First-principles data

When Rh2O3(II)-type Al2O3 is calculated with r²SCAN with independent particles and HSE06's gap, where absorption reaches 1 per μm, the photon energy at which the absorption coefficient reaches 1 μm⁻¹ is 7.62 eV.
We ran DFT-r2SCAN on CaLaCu4 (No. 71) and found that its mean atomic volume is 20 Å^3/atom.
When Co3Ni8 (No. 12) is calculated with DFT-r2SCAN, the total magnetic moment per atom is 1.0 μB/atom.
When epsilon-InSe (P-6m2) is calculated with derived from AMSET without the carriers' screening of phonons (r²SCAN's bands fitted to HSE06's, with spin-orbit coupling), and from the phonons' Boltzmann equation (r²SCAN+rVV10), the figure of merit zT at 600 K and optimal hole doping, with κ_l scaled from its 300 K value is 0.114.
When BaSn3O4 (No. 190) is calculated with DFT-r2SCAN, the κ_L along a at 300 K (BTE, r2SCAN) is 1.85 W m-1 K-1, the b-axis lattice thermal conductivity at 300 K from the Boltzmann transport equation with r2SCAN is 1.85 W m-1 K-1, the lattice contribution to the c-axis thermal conductivity at 300 K from Boltzmann transport theory at the r2SCAN level is 6.88 W m-1 K-1, the Λ_50 at 300 K (phonon BTE, r2SCAN) is 40.5 nm, the isotropic average of the lattice thermal conductivity tensor at 300 K without isotopic disorder (phonon Boltzmann equation, r2SCAN meta-GGA) is 3.57 W m-1 K-1 and the τ_4ph⁻¹/τ_tot⁻¹ for heat-carrying modes (r2SCAN-BTE, T = 300 K) is 7.0 %.
When Cr2SiO4 (No. 70) (temperature: 300) is calculated with Boltzmann equation in the hybrid HSE06 (remark: without scattering by spins), the HSE06-BTE ⟨κ_l⟩ at 300 K is 14.73 W m-1 K-1, the phonon thermal conductivity κ_ph in the direction where it is lowest, from the Boltzmann equation with HSE06 at 300 K is 6.40 W m-1 K-1 and the lattice thermal conductivity anisotropy ratio κ_max/κ_min at 300 K (BTE, HSE06) is 3.61.
We ran DFT-r2SCAN on ordered Hf0.5Zr0.5Pt3 (No. 194) and found that its bulk modulus B_0 is 246 GPa.
We ran r²SCAN+rVV10 on Ag3TaTe4 (P-43m) and found that its ΔE_f is -0.2 eV atom⁻¹.
When Nd5Co21B4 (No. 191) is calculated with r²SCAN+DMFT at 600 K with a fixed double counting, the change in resistivity ρ on lowering the assumed scattering rate from Γ to Γ/10 is 25 % and the paramagnetic DMFT electronic thermal conductivity at 600 K is 15.7 W m-1 K-1.
When Y3Zr2N4 (C2/m) is calculated with DFT-r2SCAN, the mean atomic volume is 15 Å^3/atom.
When MgTi4N5 (Immm) is calculated with DFT-r2SCAN, the ΔE_f is -1.8 eV atom⁻¹.
When AgBTeS (No. 9) is calculated with r²SCAN, harmonic, the lowest Γ-point optical phonon frequency (r2SCAN, negative if imaginary) is 38 cm⁻¹, the frequency of the top phonon branch at Γ at the r2SCAN level, ignoring LO-TO splitting is 637 cm⁻¹, the lowest cell-doubling phonon frequency (r2SCAN, negative if imaginary) is -4 cm⁻¹ and the upper limit of the r2SCAN phonon spectrum is 658 cm⁻¹.